Simulation summary

compound & space group & method & absorption edge at α = 10 μm⁻¹ [eV] & R(589 nm) [%] & refractive index at 589 nm & Im(ñ) at 589 nm & refractive index at 193 nm & Im(ñ) at 193 nm \\
\hline
AgCaLaSe$_{3}$ & P2$_{1}$/m & DFT-r2SCAN & 2.812 & 25.01 & 2.998 & 0.079 & 2.004 & 1.812 \\